Calculated properties

With HSE06-D3(BJ)//r2SCAN+rVV10, we obtain for the etch step CHF3(g) → CHF2 (on 1 P) + F (on 1 In) (CHF3 breaking its C-F bond) on bare InP(110) (1.47 nm² cell) (remark: not checked against measurements) an activation barrier (from the adsorbed state) of 1.49 eV, a transition-state energy (relative to the separated reactants) of 1.17 eV, a reverse barrier of 1.87 eV and an overall barrier (largest rise from any state to a later one) of 1.49 eV.
With r2SCAN+rVV10, we obtain for wurtzite-type Al₀.₆₇Sc₀.₃₃N with magnesium substituted on 8.33% and silicon on 8.33% of the cation sites (zero stress, single Al₂₄Sc₁₆Si₄Mg₄N₄₈ SQS, lowest-energy unconstrained switching path found, 48 f.u. reversed) (remark: not checked against measurements) a switching barrier of 59.0 meV per formula unit.
Calculations on gaseous HfCl4(C2H4) (name: tetrachloro(ethylene)hafnium) with binary-encounter-Bethe (BEB) theory on G0W0 levels//ωB97X-D3(BJ) (remark: not checked against measurements) yield a total electron-impact ionization cross section at 12 eV of 0.192 Å², a total electron-impact ionization cross section at 15 eV of 3.03 Å², a total electron-impact ionization cross section at 20 eV of 8.69 Å², a total electron-impact ionization cross section at 30 eV of 16.2 Å², a total electron-impact ionization cross section at 50 eV of 21.9 Å² and a total electron-impact ionization cross section at 70 eV of 22.9 Å².
With DFT-r2SCAN, we obtain for substitutional tin adjacent to the vacancy in Ge (most stable geometry for each charge state) a relaxation volume (charge -1, Fermi level at the valence band top) of -15.0 Å³, a relaxation volume (charge -1, Fermi level at the conduction band bottom) of -22.5 Å³, a slope of the formation energy with tensile biaxial strain in the (001) plane (charge -1, Fermi level at the valence band top, minimum over orientations) of 77 meV/%, a slope of the formation energy with tensile biaxial strain in the (001) plane (charge -1, Fermi level at the valence band top, maximum over orientations) of 109 meV/%, a slope of the formation energy with tensile strain under uniaxial stress along [110] (charge -1, Fermi level at the valence band top, minimum over orientations) of -34 meV/% and a slope of the formation energy with tensile strain under uniaxial stress along [110] (charge -1, Fermi level at the valence band top, maximum over orientations) of 109 meV/%.
Calculations on an O atom (bonded to 1 In and 2 Ga; 3.30 Å from the defect) at interstitial H (charge -1; as H on metal; nearest metals In at 1.7 Å, Ga at 2.3 Å, Ga at 2.7 Å, Ga at 2.9 Å and Ga at 3.0 Å) in amorphous indium-gallium oxide (1:5 In:Ga) with LAK on r2SCAN geometries (remark: such values missed their lab check; a learned potential made the glass; usually not the lowest form at this charge; includes a lasting rearrangement of the glass) yield a quadrupole coupling C_Q of ¹⁷O of 5.35 MHz.
Calculations on the reaction Sn(acnac)2* + F* + Hacnac(g) → Sn(acnac)3* + HF(g) (acnac = 4-iminopent-2-en-2-olate) at a top Sn atom (originally bonded to 6 F) on SnF4(001) (1.65 nm² cell) with RPBE//r2SCAN+rVV10 (remark: not checked against measurements; a state may be metastable) yield a reaction energy of the ligand's uptake of 1.38 eV.
With LAK on r2SCAN geometries, we obtain for an In atom (bonded to 5 O at 2.04 to 2.22 Å) in amorphous indium-zinc oxide (1:1 In:Zn) (quenched sample no. 6, free of defects) (remark: such values missed their lab check, which had only other elements; a learned potential made the glass) a quadrupole coupling C_Q of ¹¹⁵In of -269 MHz.
With PBEsol on HSE06 geometries, we obtain for Ti on Zr's site next to Y on Zr's site in monoclinic ZrO2 (space group P21/c) (charge 0, spin 1/2, about C1 symmetry) (remark: a lower, rearranged state exists) a net spin on all the O atoms of 1.03 electrons, a net spin on all the Ti atoms of -0.01 electrons, a net spin on all the Y atoms of 0.01 electrons and a net spin on all the Zr atoms of -0.02 electrons.
Calculations on the recoil ejection of HfF4 from the surface of m-HfO₂(1̄11) surface, modified from bare by replacing O with 2 F (5.3 nm⁻²) (collective outward-normal kick to HfF₄ including bridging ligands, 3 Hf-O, 1 Hf-F and 4 F-Hf surface bonds, Hf 1.86 Å below the highest atom, 1.31 nm² cell, 0 K) with DFT-r2SCAN yield a mean Bader charge of the F bonded to it (before the kick) of -0.79 e, a mean Bader charge of the Hf bonded to it (before the kick) of 2.67 e and a mean Bader charge of the O bonded to it (before the kick) of -1.28 e.
With PBEsol on r2SCAN+rVV10 geometries, we obtain for an isolated slab with 6 metal-atom layers built from bulk antipolar Pbca Hf₀.₅Zr₀.₅O₂ in the (001) orientation (indexed on a 10.0 × 5.2 × 5.1 Å cell, Hf and Zr in alternate planes, bare, doped with 1 Ge for Hf per 53 Å² cell, dopants in the outermost cation layer) (remark: not checked against measurements) a solution energy (taking up rutile GeO2 and giving off monoclinic HfO2) of -0.288 eV per Ge and a change on doping in the vacuum-level step (face near the dopants minus far face) of 0.21 eV.
Calculations on the reaction Sb(CH3)3(g) → Sb(CH3)2* + CH3* (dissociative adsorption) at neighbouring atoms of two dimers in one row (bare Si and bare Si) on otherwise H-saturated Si(001)(2×1) (surface cell area 2.36 nm²) with transition-state theory on ωB97M-V//r2SCAN+rVV10 (remark: r2SCAN+rVV10 missed its lab check on barriers) yield a log10 of the rate constant of crossing the barrier in s⁻¹ (from the adsorbed state, 400 °C) of 0.4, a log10 of the rate constant of crossing the barrier in s⁻¹ (from the adsorbed state, 600 °C) of 3.3, a log10 of the rate constant of crossing the barrier in s⁻¹ (from the adsorbed state, 800 °C) of 5.0 and a log10 of the rate constant of crossing the barrier in s⁻¹ (from the adsorbed state, 1000 °C) of 6.3.
Calculations on boron incorporated on the carbon sublattice adjacent to phosphorus incorporated on the silicon sublattice in zincblende SiC (3C polytype, charge state +1, S = 1/2, approximately Cs symmetry) with r2SCAN on HSE06 geometries (remark: probably depends on the cell's size) yield a net spin on all the B atoms of 0.27 electrons, a net spin on all the C atoms of 0.57 electrons, a net spin on all the P atoms of 0.00 electrons and a net spin on all the Si atoms of 0.15 electrons.
With harmonic transition-state theory on RPBE//rev-vdW-DF2, we obtain for CHCOH* → CHCO* + H* on Al/Ru-terminated RuAl(110) a log10 of the forward rate constant in s⁻¹ (200 °C) of 5.4, a log10 of the forward rate constant in s⁻¹ (300 °C) of 6.8, a log10 of the forward rate constant in s⁻¹ (400 °C) of 7.8, a log10 of the backward rate constant in s⁻¹ (300 °C, per site at unit coverages) of 3.2 and a log10 of the reaction probability per collision from the gas (300 °C) of 0.0.
Calculations on the gas-phase reaction Hf(CH3O)(MeCp)2(CH3) + cyclo[OSiH2OSiH2OSiH2] → Hf(OSiH2OSiH2OSiH2CH3)(CH3O)(MeCp)2 (second reactant: a molecular model of a siloxane ring of three Si; surface modeled: silica) with ωB97M-V//ωB97X-D3(BJ) yield a Eckart tunneling factor at the highest transition state (100 °C) of 1, a Eckart tunneling factor at the highest transition state (200 °C) of 1, a Eckart tunneling factor at the highest transition state (300 °C) of 1 and a Eckart tunneling factor at the highest transition state (400 °C) of 1.
Calculations on the reaction O-Si(SiCl3)Cl2* + N2H4 → O-Si(SiCl3)Cl(NHNH2)* + HCl (co-reactant's ligand exchange; following O-H* + Si2Cl6 → O-Si(SiCl3)Cl2* + HCl; the grafted Si is bonded to one O of the surface; SiCl3 = trichlorosilyl) on α-cristobalite SiO2(101) with 4.9 single silanols per nm² (1.63 nm² cell) with RPBE//r2SCAN+rVV10 (remark: r2SCAN+rVV10 missed its lab check on barriers; the saddle covers only part of the step) yield an activation barrier (from the adsorbed state) of 0.73 eV, a transition-state energy (relative to the separated reactants) of 0.43 eV and an overall barrier (largest rise from any state to a later one, desorption included) of 0.73 eV.
Calculations on a bilayer of SnSSe (Se-Sn-S from the bottom) on SnS2 midway between AbC AbC and AbC BcA stacking (sites lettered from the bottom, anions in capitals, strained to a common lattice) with HSE06-D3(BJ) on r2SCAN+rVV10 geometries (remark: not checked against measurements) yield an electrostatic potential step (vacuum above minus below) of -300.6 mV.
With DFT-r2SCAN, we obtain for interstitial Rh in amorphous Si₄O₅N₂ (q = -1, average of the lowest-energy sites of the cells) (remark: a learned potential made the glass) a Bader charge of Rh of -0.43 e and a net spin moment of 0.0 μB.
Calculations on SiCl2F2 adsorbed on Ni/Si-terminated NiSi(010) (axes b < a < c) with RPBE//rev-vdW-DF2 (remark: the same calculation in rev-vdW-DF2 missed its lab check) yield an adsorption energy (negative if bound) of 0.22 eV and a formation energy (against HF(g), SiH4(g), HCl(g) and H2(g)) of -3.47 eV.
With DFT-r2SCAN, we obtain for a native nitrogen interstitial in c-BN (net spin moment: 1 μB for charge 0, 0 μB for charge -1) (remark: such values missed their lab check) a relaxation energy (charge 0, from the geometry of charge -1) of 0.65 eV, a Huang Rhys factor (charge 0, from the geometry of charge -1) of 5.7, an effective phonon energy (charge 0, along the 0/-1 configuration coordinate) of 105 meV, a relaxation energy (charge -1, from the geometry of charge 0) of 0.69 eV, a Huang Rhys factor (charge -1, from the geometry of charge 0) of 6.0 and an effective phonon energy (charge -1, along the 0/-1 configuration coordinate) of 107 meV.
Calculations on substitutional Rh at the Al site 5.5 Å below the Al-terminated γ-TiAl(110) surface (hkl relative to the axes of the 4-atom unit cell) with rev-vdW-DF2 (remark: this method missed its lab check on pure metals) yield a substitution energy (Rh taken from solid Rh, Al returned to solid Al) of -0.59 eV.
Calculations on an O atom (of a hydroxyl; neighbours In at 2.19 Å (which has 6 O), In at 2.32 Å (6 O), In at 2.43 Å (7 O); H at 0.976 Å; 0.98 Å from the defect) at interstitial H (charge +1; as a hydroxyl; nearest metals In at 2.4 Å, In at 2.7 Å, In at 2.7 Å, In at 2.8 Å and In at 2.8 Å) in non-crystalline In₂O₃ (broadened by 1 eV, energy scale aligned to the experimental peak of ZnO) with LAK with a full core hole on r2SCAN geometries (remark: such values missed their lab check; a learned potential made the glass) yield an onset of the O K-edge absorption (where the cross-section reaches 0.25 Mb) of 533.12 eV, a centroid of the O K-edge absorption (over 528 to 548 eV) of 539.19 eV, a peak energy of the O K-edge absorption (1st of 3 peaks) of 534.9 eV, a peak energy of the O K-edge absorption (2nd of 3 peaks) of 538.9 eV and a peak energy of the O K-edge absorption (3rd of 3 peaks) of 546.3 eV.
Calculations on vacancy-mediated platinum diffusion in Hf (space group P6₃/mmc, no. 194) (substitutional on the Hf site, paired with V_Hf) with DFT-r2SCAN (remark: this method missed its lab check on differences between solutes) yield an activation energy of diffusion with equilibrium vacancies of 3.24 eV and an activation energy of diffusion at a fixed vacancy concentration of 0.72 eV.
Calculations on gaseous PCl2(hmds)⁻ (doublet, anion of: (bis(trimethylsilyl)amino)dichlorophosphine) with ωB97X-D3(BJ) yield a zero-point energy of 6.340 eV.
With r2SCAN+rVV10, we obtain for P42/nmc tetragonal ZrO₂ containing 6.25% silicon and 6.25% cerium on the metal sites (0 GPa, Zr₂₈Si₂Ce₂O₆₄ quasirandom supercell, single configuration) (remark: this method missed its lab check) an energy relative to the polar Pca21 phase of -97.7 meV per formula unit.
With RPBE on rescaled r2SCAN geometries, we obtain for the Cu-Cl pair (Cu on Ru's site and Cl off-centre on a vacant Ru site) in Ru (space group P63/mmc) (96-site supercell, 2.81 Å apart, on lattice sites 2.71 Å apart, sharing 1 host neighbour, Cl beside 3 Ru) (remark: the same calculation in r2SCAN missed its lab check on indium's pairs in Cu and Ag; may include binding to the vacancy beside Cl) a binding energy (positive if they attract) of 0.313 eV.
With transition-state theory on ωB97M-V//r2SCAN+rVV10, we obtain for the reaction SiH2(g) + H* → SiH3* (insertion in a surface bond) at a surface N atom on GaN(0001̄) with adsorbed H (75% H coverage of the top-layer atoms, lateral cell area 1.05 nm²) (remark: not checked against measurements; a structure isn't fully relaxed) a log10 of the rate of crossing the barrier in s⁻¹ (from the gas at 1 Torr, per free site, 1100 °C) of 1.2.
Calculations on beryllium incorporated on the gallium sublattice adjacent to indium incorporated on the gallium sublattice in beta-Ga₂O₃ (space group C2/m, no. 12) (charge -1, on the Ga site with 4 O at 1.84 to 1.87 Å and the Ga site with 6 O at 1.94 to 2.07 Å, atom: In with 6 O at 2.08 to 2.27 Å, part of the defect) with PBEsol ΔSCF on r2SCAN geometries (remark: such values missed their lab check, which had only other elements) yield a core-level In 3d binding-energy shift (relative to In on Ga's site at charge 0) of -0.36 eV.
With r2SCAN+rVV10, we obtain for the GaSe-type Ga₂SSe bilayer (upper layer S-Ga-Ga-Se, lower layer Se-Ga-Ga-S, from the bottom) sliding from AbbA BccB to AbbA CaaC stacking (stacking listed bottom to top, anions in uppercase) (remark: not checked against measurements; the shear stress is rough) a peak interlayer shear stress of 303 MPa.
With r2SCAN+rVV10, we obtain for substrate-free 1L 2H-MoS₂ with one Mn adatom (remark: not checked against measurements) a formation energy when neutral (from α-Mn) of 2.19 eV.
With rev-vdW-DF2, we obtain for Zr(cyclo[CCHCHCHCH])Cl3 adsorbed on Al-terminated D023-ZrAl3(110) a shortest bond from adsorbate Zr to surface Al of 2.94 Å, a shortest bond from adsorbate Zr to surface Zr of 3.24 Å, a shortest bond from adsorbate C to surface Al of 2.15 Å, a shortest bond from adsorbate Cl to surface Al of 2.33 Å, a longest Zr-C bond length within the adsorbate of 2.70 Å and a longest C-C bond length within the adsorbate of 1.45 Å.
Calculations on the elementary step MoF₆* + Al* ⟶ MoF₅* + AlF* on Al-precovered Mo(321) at 5.4 Al per nm² (1.11 nm² surface supercell) with rev-vdW-DF2 (remark: further bonds break past the saddle) yield a Mo-F distance in the transition state (breaking bond) of 2.07 Å, a F-Al distance in the transition state (forming bond) of 2.50 Å, a magnitude of the transition state's imaginary frequency (rigid slab) of 140 cm-1, a net Bader charge on the adsorbate in the transition state of -1.89 e and a zero-point correction to the forward barrier of -0.02 eV.
With rev-vdW-DF2 on r2SCAN+rVV10 geometries, we obtain for the reaction Si-O + HCl → Si-Cl + H-O of one molecule with one Si-O bond in amorphous Zn2SiO4 (at one 1.65 Å bond picked for a low transition state, with the attacked Si bonded to 4 O, and the leaving O to 1 Si and 3 Zn at angles of 89°, 121° and 123° to the bond) (remark: the same calculation in r2SCAN+rVV10 missed its lab check on reaction energies; a learned potential made the glass; other bonds change too; the search is unsure in glasses with a metal; the molecule splits at another bond first; the attacked bond doesn't fully break) a reaction energy (from the free gas and the empty glass, negative if favourable) of 0.94 eV.